First-principles data

orthorhombic Au2Al intermetallic (Immm, no. 71), in the unit cell of Cd2Al by OFR2 -> density of states within about 0.2 eV of the Fermi level 0.387 states/eV per atom, mean Fermi velocity 9.877 10⁵ m/s
cubic magnesium tin carbide (MgSn3C) (Pm-3m, no. 221) by WC -> volume 21.7 Å³ per atom
tetragonal CoNi intermetallic (P4/nmm, no. 129) by PBEsol+DMFT -> largest lasting moment of a d shell in the paramagnet 0.861 μB, largest instantaneous moment of a d shell 1.631 μB, mass enhancement of the quasiparticles 2.243
monoclinic FePb2SeTe2 (C2/m, no. 12) by MACE-MPA-0 (machine-learned potential) (remark: without LO-TO splitting) -> highest zone-center phonon frequency 169 cm⁻¹